formula & case & functional & remark & result \\
\hline
amorphous 5:1:6 indium-gallium-zinc oxide & O atom (bonded to 2 In and 1 Zn at 1.95 to 2.18 Å), undefected host, quenched structure no. 1 & r2SCAN with semicore states & such values missed their lab check; a learned potential made the glass & ¹⁷O quadrupolar coupling constant C_Q 5.33 MHz \\
a-InGaZnO$_4$ (low density, 5.24 g/cc) & Zn atom (bonded to 3 O; to 4 O without the defect; 2.28 Å from the defect) at an O vacancy (charge +2; the missing O was bonded to 2 Ga and 1 Zn; nearest metals Ga at 2.2 Å, Zn at 2.3 Å, Ga at 2.6 Å, Zn at 3.0 Å and Ga at 3.3 Å) & r2SCAN & such values missed their lab check; a learned potential made the glass; the structure isn't a minimum in HSE06; includes a lasting rearrangement of the glass & ⁶⁷Zn quadrupole coupling constant (C_Q) 44.4 MHz; EFG asymmetry parameter η 0.23 \\